KPuBr6 (R-3) by r²SCAN+U => energy above hull (E_hull) 107 meV per atom, crystal density 4.18 g/cm3
lithium cerium yttrium selenide Li3CeY2Se6 (C2/m) by r2SCAN => energy offset ΔE to the next same-spin valence band 1.32 eV, E_VBM − E_VBM(opposite spin) 1.28 eV
SnB2S4 (P2_1/c) by r2SCAN => elastic constant C11 57.1 GPa, elastic constant C12 22.3 GPa, elastic constant C13 26.2 GPa, elastic constant C22 88.2 GPa, elastic constant C23 21.5 GPa, elastic constant C33 96.3 GPa
MgTaSn (P4/nmm), 119Sn Mössbauer spectrum by r2SCAN => Sn Mössbauer isomer shift with respect to CaSnO3 or SnO2 1.73 mm/s, Sn Mössbauer ΔEQ 0.45 mm/s, tin electric field gradient (Vzz) -5.40 ×10²¹ V/m², asymmetry parameter of the electric field gradient at Sn 0.00